DFT results

Formula, System, Method, Remark, Core-level O 1s binding-energy shift (relative to its element's mean in the defect-free film) [eV]
a-InGaZnO (In:Ga:Zn = 2:1:2), "O atom (neighbours Ga at 1.85 Å (which has 4 O), Zn at 1.92 Å (4 O), Zn at 2.15 Å (4 O), Zn at 2.19 Å (4 O); 3.6 Å from the defect) at an O vacancy holding one H (charge -1; as H on metal; the missing O was bonded to 1 In, 1 Ga and 1 Zn; nearest metals Ga at 1.8 Å, Zn at 2.0 Å, In at 2.5 Å, Zn at 3.0 Å and Zn at 3.3 Å)", LAK ΔSCF on r2SCAN geometries, "not checked against measurements; a learned potential made the glass; it may ionize in a larger cell; metals trap two of the electrons, and in HSE06 such forms are almost never as stable as charge +1; includes a lasting rearrangement of the glass; without the cell's charged background, about 0.2 eV higher per unit of positive charge", 0.61